Q: What does r2SCAN+U give for ZnNiTiO4 in P4122, #91?
A: The nearest-neighbour bond length d(Ti–O) is 1.90 Å, the nearest-neighbour bond length d(Zn–O) is 1.95 Å and the nearest-neighbour bond length d(Ni–O) is 2.06 Å.

Q: What does r2SCAN give for Sr2IrSi in Amm2, #38?
A: The nearest-neighbour bond length d(Ir–Si) is 2.32 Å, the nearest-neighbour bond length d(Sr–Si) is 3.17 Å and the nearest-neighbour bond length d(Sr–Ir) is 3.18 Å.